At the r2SCAN level, Pa2GeAs3 [P-4m2] shows an interband ε2 (3 eV) of 15 and an interband ε2 (5 eV) of 11.
According to r2SCAN, CaSc2MgAu4 [R-3m] has a permittivity at 633 nm (ε1) of -5.2 and a permittivity at 633 nm (ε2) of 11.
At the r2SCAN level, Ba2ZnN2 [I4/mmm] shows an electron mass (in the ab plane) of 1.2 m_e and an electron mass (along c) of 0.38 m_e.
According to r2SCAN+rVV10 shifted to the HSE06 gap, BaAg2GeSeS3 [P1] has a theoretical onset above band gap of 1.31 eV, an onset of direct absorption at 10 per μm of 3.36 eV, a direct absorption at 589 nm of 0.21 per μm and an efficiency of an ideal solar cell 0.5 μm thick by direct absorption of 8.1 %.
According to r2SCAN, La4Ag3In2 [C2/m] has a states at the Fermi level per eV per atom of its element (La 5d) of 0.95, a states at the Fermi level per eV per atom of its element (La 4f) of 0.083, a states at the Fermi level per eV per atom of its element (Ag 4d) of 0.040, a states at the Fermi level per eV per atom of its element (In 5s) of 0.034 and a states at the Fermi level per eV per atom of its element (In 5p) of 0.32.
At the r2SCAN+U level, Eu2MgNpO6 [C2/m] shows a field gradient Vzz (Mg) of 1.87 ×10²¹ V/m², a field gradient's asymmetry (Mg) of 0.24, a quadrupole coupling size (Mg) of 9.01 MHz and a highest NQR line (Mg) of 2.67 MHz.
According to r2SCAN, the 119Sn Mössbauer spectrum of TbNiSn [Pnma] has an isomer shift against CaSnO3 or SnO2 (Sn) of 1.66 mm/s, a quadrupole splitting (Sn) of -0.81 mm/s, a field gradient Vzz (Sn) of 9.70 ×10²¹ V/m² and a field gradient's asymmetry (Sn) of 0.09.
According to r2SCAN+rVV10, C14H11N2O11Tb [P-1] has a bulk modulus of 29 GPa.
At the r2SCAN level, SbB2O4F [P32] shows a volume of 10.6 Å³/atom.
At the r2SCAN+rVV10 level, Sc3CF3 [R-3] shows a plasma frequency of 1.97 eV, a rms Fermi velocity of 2.00 ×10⁵ m/s, a resistivity times mean free path of 27.6 ×10⁻¹⁶ Ω m², a lowest plasma frequency of 0.73 eV, a highest plasma frequency of 2.36 eV and a resistivity times mean free path along best axis of 19.6 ×10⁻¹⁶ Ω m².
According to r2SCAN, CaCuSi [P-6m2] has a mean Bader basin volume (Ca) of 14.0 Å³, a mean Bader basin volume (Cu) of 20.5 Å³ and a mean Bader basin volume (Si) of 25.5 Å³.
At the r2SCAN+rVV10 level, BaTiSe3 [C2221] shows an interband onset of 0.36 eV, a sunlight absorbed by an opaque piece of 67 %, a daylight through a 10 nm film of 46 %, a width of hyperbolic range of 0.00 eV and a mean interband ε2 from 800 to 2500 nm of 6.6.